Simulation summary

At the r2SCAN+U level, KBa4Np3O12 (R-3) shows a first-neighbor distance r(Np–O) of 1.97 angstrom, a first-neighbor distance r(K–O) of 2.52 angstrom and a first-neighbor distance r(Ba–O) of 2.69 angstrom. According to r²SCAN, La6Mg23Si (Fm-3m) has a shortest Mg–Mg bond length of 3.00 angstrom and a first-neighbor distance r(La–Si) of 3.02 angstrom. At the r2SCAN+rVV10 level, K2Ba3Br8 (Cmmm) shows a first-neighbor distance r(Ba–Br) of 3.17 angstrom and a first-neighbor distance r(K–Br) of 3.23 angstrom. According to r²SCAN, Ca3Au2Sn3 (Cmcm) has a first-neighbor distance r(Au–Sn) of 2.74 angstrom, a first-neighbor distance r(Ca–Au) of 3.24 angstrom and a first-neighbor distance r(Ca–Sn) of 3.27 angstrom. At the r2SCAN+rVV10 level, C2H10BGa (P212121) shows a first-neighbor distance r(C–H) of 1.09 angstrom, a first-neighbor distance r(B–H) of 1.20 angstrom and a first-neighbor distance r(Ga–H) of 1.88 angstrom. According to r²SCAN, RbH2Cl3 (C2/c) has a first-neighbor distance r(H–Cl) of 1.37 angstrom and a first-neighbor distance r(Rb–Cl) of 3.28 angstrom. At the r²SCAN level, CaMg3Au4 (P4/mmm) shows a first-neighbor distance r(Mg–Au) of 2.83 angstrom and a first-neighbor distance r(Ca–Au) of 3.01 angstrom. According to r²SCAN, Ti10FeSb5 (I422) has a first-neighbor distance r(Fe–Sb) of 2.62 angstrom, a shortest Ti–Ti bond length of 2.62 angstrom, a first-neighbor distance r(Ti–Fe) of 2.73 angstrom and a first-neighbor distance r(Ti–Sb) of 2.75 angstrom. At the r²SCAN level, Ag2InSn (Amm2) shows a first-neighbor distance r(Ag–In) of 2.85 angstrom and a first-neighbor distance r(Ag–Sn) of 2.85 angstrom. At the r²SCAN level, YCu2AlGe (I4mm) shows a first-neighbor distance r(Cu–Al) of 2.41 angstrom, a first-neighbor distance r(Cu–Ge) of 2.43 angstrom and a first-neighbor distance r(Y–Ge) of 3.11 angstrom. At the r2SCAN+rVV10 level, Rb2KWS4 (I-4) shows a first-neighbor distance r(W–S) of 2.24 angstrom, a first-neighbor distance r(K–S) of 3.02 angstrom and a first-neighbor distance r(Rb–S) of 3.18 angstrom. According to r²SCAN, Er2CoSi2 (C2/m) has a first-neighbor distance r(Co–Si) of 2.33 angstrom and a first-neighbor distance r(Er–Si) of 2.86 angstrom. According to r2SCAN+rVV10, K2Pd3PtSe6 (R-3m) has a first-neighbor distance r(Pd–Se) of 2.46 angstrom, a first-neighbor distance r(Pt–Se) of 2.51 angstrom and a first-neighbor distance r(K–Pd) of 3.32 angstrom. At the r2SCAN+rVV10 level, Ni2CuBi4 (Cmcm) shows a first-neighbor distance r(Ni–Cu) of 2.42 angstrom and a first-neighbor distance r(Ni–Bi) of 2.65 angstrom. At the r2SCAN+U level, LaCoO3 (C2/c) shows a first-neighbor distance r(Co–O) of 1.88 angstrom and a first-neighbor distance r(La–O) of 2.46 angstrom. At the r²SCAN level, Mg2Zn3Ga8 (C2/m) shows a first-neighbor distance r(Zn–Ga) of 2.53 angstrom, a shortest Ga–Ga bond length of 2.56 angstrom and a first-neighbor distance r(Mg–Ga) of 2.80 angstrom. According to r²SCAN, AcHSe (P63/mmc) has a first-neighbor distance r(Ac–H) of 2.48 angstrom and a first-neighbor distance r(Ac–Se) of 3.23 angstrom. At the r²SCAN level, K2MgOs3O12 (R-3m) shows a first-neighbor distance r(Os–O) of 1.78 angstrom, a first-neighbor distance r(Mg–O) of 2.02 angstrom and a first-neighbor distance r(K–O) of 2.92 angstrom. At the r²SCAN level, Sc3Mg2Al (P-3m1) shows a first-neighbor distance r(Sc–Al) of 3.02 angstrom and a first-neighbor distance r(Sc–Mg) of 3.02 angstrom. According to r²SCAN, BaNi2Rh (R-3m) has a first-neighbor distance r(Ni–Rh) of 2.44 angstrom and a first-neighbor distance r(Ba–Ni) of 2.93 angstrom. At the r²SCAN level, HfZrNi (Ima2) shows a shortest Ni–Ni bond length of 2.62 angstrom, a first-neighbor distance r(Hf–Ni) of 2.72 angstrom and a first-neighbor distance r(Zr–Ni) of 2.74 angstrom. At the r²SCAN level, ZrNb2Co (P21/m) shows a first-neighbor distance r(Nb–Co) of 2.47 angstrom and a first-neighbor distance r(Zr–Co) of 2.64 angstrom. At the r²SCAN level, YCuOS (P21) shows a first-neighbor distance r(Cu–S) of 2.12 angstrom and a first-neighbor distance r(Y–O) of 2.24 angstrom. At the r2SCAN+rVV10 level, CsLi2Cl2F (Cmcm) shows a first-neighbor distance r(Li–F) of 1.88 angstrom, a first-neighbor distance r(Li–Cl) of 2.32 angstrom and a first-neighbor distance r(Cs–Cl) of 3.45 angstrom.